First-principles data

Within PBE, an intermetallic RuCuAl2(110) slab (P4/mmm, #123) (d_slab = 8.5 Å) (remark: doubtful: it includes the strain energy of another functional's geometry) is found to have a surface energy of 1.5 J/m².
The (001) surface of Sr2CuO4 (I4/mmm) (18.1 Å film) was studied in MACE-MPA-0 (machine-learned potential), where its surface energy equals 0.5 J/m².